First-principles data

crystal	case	theory	remark	isotropic ¹¹B hyperfine coupling a [MHz]	axial ¹¹B hyperfine coupling b (A∥ = a + 2b) [MHz]	quadrupole coupling eQVzz/h of ¹¹B [MHz]	net spin on the atom (in its Voronoi cell) [electrons]
c-BN	C_N–H_i, charge -1, spin 1/2, about Cs symmetry, nucleus: B with 1 H at 1.39 Å, 2 N at 1.51 Å and 1 C at 1.52 Å, with the most spin	DD-PBE0 on HSE06 geometries	this charge is never the stable one	58.5	36.7	-1.23	0.346